First-principles data

1. Fe₆Co, thin film exposing the (112̄0) face, ~10 Å thick ({321} of the parent cubic lattice), outermost Fe replaced by Ru: HSE06 density of states N(E) averaged over approximately EF ± 0.2 eV 0.366 states/eV per atom, spin polarisation of the electronic states near the Fermi level -20.21 %, largest local spin magnetic moment μ_spin 3.235 Bohr magnetons
2. As₃SeS₂Cl₃ in R3, No. 146: MACE-MPA-0+D3(BJ) (machine-learned potential) volume per atom 25.1 Å³ per atom
3. Mg₁₄GaSn in Amm2, No. 38, neutral V_Mg (site 7 of 7), 32-atom supercell: r2SCAN mean outward relaxation of the nearest neighbours around the defect -0.041 angstrom, largest displacement magnitude among host-lattice atoms 0.215 angstrom
4. Sr₄Ca₄Mg₃Ag in P1, No. 1: r2SCAN volume per atom 39.9 Å³ per atom
5. Sr₄Ti₂MoRuO₁₂ in I4/mmm, No. 139: PBEsol volume per atom 11.9 Å³ per atom
6. SnAsTe₃ in P1̄, No. 2: r2SCAN density of states N(E) averaged over approximately EF ± 0.4 eV 0.355 states/eV per atom
7. Pt3Ge in I4/mcm: AM05 density of states N(E) averaged over approximately EF ± 0.4 eV 0.389 states/eV per atom
8. AuCu in Pm3̄m, No. 221, (110)-oriented surface, 4.3 Å slab: HSE06 (remark: doubtful) electron work function 4.96 eV
9. ZrTiSi in P31m, No. 157: LDA density of states N(E) averaged over approximately EF ± 0.4 eV 0.820 states/eV per atom
10. BaTiO3 in C2221, As substituting for O (site 5 of 5), 1 in 18: MACE-MPA-0 (machine-learned potential) energy of substitution 6.70 eV
11. V₃Ir in Fm3̄m, No. 225, (110)-oriented surface, 10.5 Å slab: vdW-DF-cx electron work function 4.88 eV
12. Zr₄CoPd in P4/mcc, No. 124, (101)-oriented surface, 8.3 Å slab: PBEsol theoretical Eg 0.00 eV